r2SCAN+rVV10 on rev-vdW-DF2 geometries gives an ordered monolayer of the alkyne C14H26 (R-C≡CH → RCC* + ½ H2, R = dodecyl) on clean (110) facet of NiAl (remark: this kind of calculation missed its lab check) a preferred areal density based on per-molecule energy (3.46 versus 4.33) of 4.33 molecules/nm².
optB88-vdW on rev-vdW-DF2 geometries gives an ordered monolayer of the alkyne C14H26 (R-C≡CH → RCC* + ½ H2, R = dodecyl) on bare Al(111) (remark: this kind of calculation missed its lab check) a molecular areal density of lowest energy per molecule (candidates 3.63, 4.15 and 4.84) of 3.63 molecules/nm².
optB88-vdW on rev-vdW-DF2 geometries gives an ordered monolayer of the carboxylic acid C13H23F3O2 (R-COOH → RCOO* + H*, R = 12,12,12-trifluorododecyl, H* on a surface anion) on bare GaN(10-10) (remark: this kind of calculation missed its lab check) a molecular areal density of lowest energy per molecule (candidates 2.43, 3.04 and 4.06) of 3.04 molecules/nm².
BEEF-vdW on rev-vdW-DF2 geometries gives an ordered monolayer of the amine C10H6F17N (R-NH2 → RNH2*, R = 1H,1H,2H,2H-perfluorodecyl) on unpassivated (110) face of rutile-structured TiO2 (remark: this kind of calculation missed its lab check; sensitive to the slab's thickness) a molecular areal density of lowest energy per molecule (candidates 2.09, 2.61 and 3.49) of 2.61 molecules/nm².
r2SCAN+rVV10 on rev-vdW-DF2 geometries gives an ordered monolayer of the silanetriol C11H24O3Si (O-H* + R-Si(OH)3 → O-Si(OH)2R* + H2O, R = undec-10-enyl) on β-Si3N4(0001) with 6.0 OH and 6.0 NH per nm² (remark: this kind of calculation missed its lab check; the silanes aren't cross-linked) a preferred areal density based on per-molecule energy (2 versus 4) of 2.00 molecules/nm².
BEEF-vdW on rev-vdW-DF2 geometries predicts that an ordered monolayer of the phosphonic acid C12H27O3P (R-PO(OH)2 → RPO3H* + H*, R = dodecyl, H* on a surface anion) on bare tetragonal SrTiO3(001), TiO2-ended (remark: this kind of calculation missed its lab check; at one density or more, a proton has passed between the heads, so the equation gives their average form) has a molecular areal density of lowest energy per molecule (candidates 2.2, 3.3 and 4.95) of 3.30 molecules/nm².
r2SCAN+rVV10 on rev-vdW-DF2 geometries predicts that an ordered monolayer of the sulfonic acid C6H6O3S (R-SO3H → RSO3* + H*, R = phenyl, H* on a surface anion) on clean wz-ZnO(10-10) surface (remark: this kind of calculation missed its lab check) has a molecular areal density of lowest energy per molecule (candidates 2.39, 2.98 and 3.98) of 2.39 molecules/nm².
optB88-vdW on rev-vdW-DF2 geometries predicts that an ordered monolayer of the amine C10H6F17N (R-NH2 → RNH2*, R = 1H,1H,2H,2H-perfluorodecyl) on bare CoSi2(111), ending in a Si-Co-Si trilayer (remark: this kind of calculation missed its lab check) has a molecular areal density of lowest energy per molecule (candidates 2.34, 2.73 and 3.28) of 2.34 molecules/nm².
optB88-vdW on rev-vdW-DF2 geometries gives an ordered monolayer of the phosphonic acid C12H11O3P (R-PO(OH)2 → RPO3H* + ½ H2, R = biphenyl-4-yl) on clean Ta(110) (remark: this kind of calculation missed its lab check; at one density or more, a proton has passed between the heads, so the equation gives their average form) a molecular areal density of lowest energy per molecule (candidates 3.72, 4.35 and 5.21) of 3.72 molecules/nm².
rev-vdW-DF2 gives an ordered monolayer of the alkyne C14H26 (R-C≡CH → RCC* + ½ H2, R = dodecyl) on clean Rh(111) (remark: this kind of calculation missed its lab check) a molecular areal density of lowest energy per molecule (candidates 4.02, 4.6 and 5.36) of 4.02 molecules/nm².
BEEF-vdW on rev-vdW-DF2 geometries gives an ordered monolayer of the carboxylic acid C13H10O2 (R-COOH → RCOO* + ½ H2, R = biphenyl-4-yl) on clean Au(111) (remark: this kind of calculation missed its lab check; without the herringbone reconstruction) a molecular areal density of lowest energy per molecule (candidates 3.43, 3.92 and 4.58) of 4.58 molecules/nm².
BEEF-vdW on rev-vdW-DF2 geometries predicts that an ordered monolayer of the carboxylic acid C13H26O2 (R-COOH → RCOO* + ½ H2, R = dodecyl) on uncovered β-Mo2N (001) surface (remark: this kind of calculation missed its lab check; r2SCAN+rVV10's magnetism here may be an artefact) has a preferred areal density based on per-molecule energy (3.69 versus 5.54) of 3.69 molecules/nm².